DFT results

| Compound | Space group | Case | Functional | Separation of the neighboring tungsten atoms pulled apart most under tensile loading to 0% strain [Å] | Separation of the neighboring tungsten atoms pulled apart most under tensile loading to 1.2% strain [Å] | Separation of the neighboring tungsten atoms pulled apart most under tensile loading to 3% strain [Å] | Separation of the neighboring tungsten atoms pulled apart most under tensile loading to 6% strain [Å] | Separation of the neighboring tungsten atoms pulled apart most under tensile loading to 9% strain [Å] | Separation of the neighboring tungsten atoms pulled apart most under tensile loading to 12% strain [Å] |
|---|---|---|---|---|---|---|---|---|---|
| W | Im-3m | under uniaxial strain perpendicular to (111), in-plane lattice parameters fixed | r²SCAN | 2.743 | 2.776 | 2.825 | 2.907 | 2.989 | 3.072 |